Simulation summary

Q: What does ωB97M-V/SMD//B3LYP-D4 give for the first transition state in the aqueous cleavage of the B-O bond of B(OH)F-OSi(OH)3 (a cluster model of borosilicate glass) by two HF (3 further explicit waters, etchant at 1 mol/L, its parts already together, associative path; at this point: B-F forms and H transfer)?
A: The Wiberg index of the scissile B–O bond to the leaving group is 0.97, the intrinsic atomic orbital (IAO) charge on the B center is 1.03 e, the partial charge on the leaving oxygen from intrinsic atomic orbital analysis is -0.87 e and the WBI of the forming B–F bond is 0.19.